DFT results

| Formula | System | Theory | Remark | Result |
|---|---|---|---|---|
| added Mo atom in a-SiCN:H (H content 21 at.%) | charge state +1, ground-state site in each structural model, averaged over models | DFT (r2SCAN) | the glass is a bond-switching model; the guest binds to a flaw of the glass in some cells | Bader charge of Mo 1.09 e; net spin moment 1 μB |
| amorphous SiO2 after drying, with 1.4 free OH/nm² and exposed, strained Si centers | Mo atom (bonded to 12 C, and to Si of the surface) of intact adsorbed Mo(C6H6)2, areal coverage of 0.69 per square nanometer | r2SCAN on r2SCAN+rVV10 geometries | one small patch, and a learned potential made the glass; the surface is metastable, as it has a lower form | Bader charge of Mo (ground state) 1.04 e; Bader charge of Mo (with the core hole, counting its charge) 0.78 e; adsorbate's gain of Bader electrons with the core hole (which overstates the charge transfer) 0.30 |
| Si(111), with one OH on each top Si atom | Mo atom (in Cl2MoO2; bonded to 2 O and 2 Cl, and to 2 O of the surface) of reacted MoO2Cl2 (split into Cl2MoO (on O) and O (on Si)), coverage 0.87 per nm² | r2SCAN on r2SCAN+rVV10 geometries | an idealized termination; other products may be lower | Bader charge of Mo (ground state) 2.02 e |
| bare Mo(110) | surface Mo atom (bonded to H and 10 Mo, and to C of the adsorbate; level with the adsorbate-free surface's top heavy atom) beside reacted Hf(MeCp)2Me(OMe) (rearranged), coverage 0.65 per nm² | r2SCAN on r2SCAN+rVV10 geometries | other products may be lower | Bader charge of Mo (ground state) 0.15 e; Bader charge of Mo (with the core hole, counting its charge) -0.30 e |